Computed values

[DFT (PBEsol)] MgZnGa (No. 186): magnetization M = 0.00 μB per atom
[r2SCAN+rVV10] AgSbI4 (No. 15): magnetization M = 0.00 μB per atom
[r2SCAN meta-GGA] MgSn4O2(BO3)2 (P-4): magnetization M = 0.00 μB per atom
[HSE06+D3] thallium(I) oxide (No. 194): magnetization M = 0.00 μB per atom
[r2SCAN+rVV10] Cs3Ge3BrCl8 (No. 8): magnetization M = 0.00 μB per atom
[DFT (PBEsol)] LiMgGe (Pmmn): magnetization M = 0.00 μB per atom
[r2SCAN+rVV10] Na2TeI2Cl4 (No. 12): magnetization M = 0.00 μB per atom
[r2SCAN meta-GGA] In2Ta4O11 (R-3c): magnetization M = 0.00 μB per atom